{"compound": "SnGe5C2", "space_group": "Cmm2", "system": "at 2 GPa", "method": "PBEsol", "remark": "doubtful: the cell's symmetry or starting geometry may have kept it from a lower structure", "lowest optical phonon at the zone centre (negative if imaginary) [cm⁻¹]": 70.18}
{"compound": "AlBN2", "space_group": "P-4m2", "system": "+2% biaxial strain in the (001) plane", "method": "HSE06+BSE", "refractive index at 589 nm with excitons": 2.142}
{"compound": "ordered Hg0.25Zn0.75Te", "space_group": "Amm2, no. 38", "method": "HISS+SOC", "calculated band gap [eV]": 1.50}
{"compound": "BaLiOH", "space_group": "P4/nmm, no. 129", "method": "MACE-MPA-0 (machine-learned potential)", "energy of formation [eV per atom]": -1.54}
{"compound": "LiH3SO", "space_group": "C2/m, no. 12", "method": "HSE06+D3", "volume [Å³ per atom]": 11.4}
{"compound": "Bi2BaO4", "space_group": "C2/m, no. 12", "system": "-1.2% biaxial strain in the (100) plane", "method": "r2SCAN+D3(BJ)", "lowest optical phonon at the zone centre (negative if imaginary) [cm⁻¹]": 36.98}
{"compound": "Cs4Br2IClF4", "space_group": "Amm2, no. 38", "method": "PBEsol+D3", "remark": "doubtful: it includes the strain energy of another functional's geometry", "energy of formation [eV per atom]": -2.00}
{"compound": "ordered Ge0.5Si0.5C", "space_group": "R3m, no. 160", "method": "r2SCAN", "remark": "without LO-TO splitting", "top optical phonon [cm⁻¹]": 818}
{"compound": "Cu2Ni3Ge", "space_group": "Cmmm, no. 65", "method": "HSEsol", "calculated band gap [eV]": 0.00}
{"compound": "ZnO", "space_group": "F-43m", "experimental value": "band gap = 3.27 eV (zinc blende)", "method": "HSE12", "calculated smallest direct gap [eV]": 2.875}
{"compound": "SnIn2ZnN4", "space_group": "I-4, no. 82", "system": "+6.75% shear strain between [100] and [001]", "method": "r2SCAN+rVV10", "energy relative to the unstrained cell [meV/atom]": 18.81, "shear stress [GPa]": 6.216}
{"compound": "LaCaNaBr6", "space_group": "P3, no. 143", "method": "HSE06", "calculated band gap [eV]": 5.02}
{"compound": "Nb2Ta", "space_group": "Cmmm, no. 65", "method": "r2SCAN", "lowest optical phonon at the zone centre (negative if imaginary) [cm⁻¹]": 93.34}
{"compound": "SnSi3CGe3", "space_group": "Pmm2", "method": "PBEsol", "remark": "doubtful: the gap is so narrow that the bands may be crossed or inverted", "calculated smallest direct gap [eV]": 0.119}
{"compound": "ilmenite-type ZnSiO3", "space_group": "R-3", "system": "-2.25% uniaxial strain along [1-100], other dimensions held", "method": "LDA", "calculated band gap [eV]": 4.13}
{"compound": "W3N2", "space_group": "R-3m", "method": "r2SCAN+SOC", "volume [Å³ per atom]": 11.3}
{"compound": "LuYPAsO8", "space_group": "I-4m2, no. 119", "method": "DD-RSH-CAM", "calculated band gap [eV]": 8.67}
{"compound": "Zn2RuLa3", "space_group": "P4/mmm, no. 123", "system": "-2.4% biaxial strain in the (001) plane", "method": "HSE06", "calculated band gap [eV]": 0.00}
{"compound": "ZnScLa2", "space_group": "P4mm, no. 99", "method": "PBEsol", "remark": "without LO-TO splitting", "top optical phonon [cm⁻¹]": 179}
{"compound": "Ga4BAs5", "space_group": "R3m, no. 160", "method": "PBEsol", "volume [Å³ per atom]": 20.8}
{"compound": "chalcopyrite CdSnAs2", "space_group": "I-42d", "system": "-0.8% biaxial strain in the (110) plane", "method": "HSE06", "volume [Å³ per atom]": 28.0}
{"compound": "ThSe2Cl2", "space_group": "C2/m, no. 12", "system": "+3% biaxial strain in the (001) plane", "method": "DD-r2SCANH", "calculated smallest direct gap [eV]": 2.745}
{"compound": "Sn2PtPdS8", "space_group": "P-1, no. 2", "system": "+2.4% biaxial strain in the (100) plane", "method": "r2SCAN+D3(BJ)", "longest distance from S to its first shell of neighbours [Å]": 2.587, "strain normal to the (100) plane [%]": -2.045}
{"compound": "ScGa2N3", "space_group": "Imm2", "method": "SCAN0", "calculated band gap [eV]": 4.55}
{"compound": "Rb2TlInO4", "space_group": "P2/m", "system": "-2% biaxial strain in the (010) plane", "method": "r2SCAN", "lattice constant a [Å]": 5.803, "lattice constant b [Å]": 3.470, "lattice constant c [Å]": 6.564, "density [g/cm³]": 7.283, "mean distance to the nearest neighbour [Å]": 2.367, "shortest distance from In to its first shell of neighbours [Å]": 2.181}
{"compound": "AlB3P2As2", "space_group": "P3m1, no. 156", "system": "+2% biaxial strain in the (0001) plane", "method": "revTPSS", "density of states within about 0.2 eV of the Fermi level [states/eV per atom]": 0.093}
{"compound": "InZn2AgO4", "space_group": "I-42m, no. 121", "method": "HSE06", "energy of formation [eV per atom]": -1.19}
{"compound": "ZrTa2NbSi2", "space_group": "Cm", "method": "r2SCAN", "electron-phonon coupling constant λ": 0.444, "electrons' mean free path at 300 K [nm]": 4.374}
{"compound": "ordered Mg0.4Cd0.6S0.4Te0.6", "space_group": "Imm2, no. 44", "method": "HSE06", "volume [Å³ per atom]": 30.2}
{"compound": "GaZnCuIr", "space_group": "I-4m2, no. 119", "method": "HSE06", "calculated band gap [eV]": 0.00}
{"compound": "Cu2GeSeTe2", "space_group": "Cmc21", "method": "r2SCAN", "remark": "doubtful: the gap is so narrow that the bands may be crossed or inverted", "calculated band gap [eV]": 0.02}
{"compound": "AgLaBaS2Se", "space_group": "Cmcm, no. 63", "method": "PBEsol", "remark": "without LO-TO splitting", "top optical phonon [cm⁻¹]": 252}